Computed values

Crystal & Space group & System & Functional & Seebeck coefficient at 600 K and an electron concentration of 10¹⁹ cm⁻³ in the constant relaxation time approximation [μV K⁻¹] & Electron inertial (conductivity) effective mass at 600 K for n = 10¹⁹ cm⁻³ [m_0] & Fermi surface complexity factor at an electron concentration of 10¹⁹ cm⁻³ and 600 K & (S²σ)_max for electron doping (CRTA, τ = 10 fs, T = 600 K) [μW/(cm K²)] & Peak thermoelectric power factor (PF) for electrons along the most favorable axis at 600 K with a constant relaxation time of 10 fs [μW/(cm K²)] & Thermoelectric power factor (PF) anisotropy ratio, best/worst axis, with electron doping optimized for the best axis (T = 600 K) \\
\hline
Rh₅TlS₈ & C2/m & temperature: 600, bands: hse06, doping: 19 & Boltzmann transport at a constant relaxation time (r2SCAN's bands fitted to HSE06's, with spin-orbit coupling) & -439 & 0.68 & 3.4 & 34.1 & 53.1 & 2.9 \\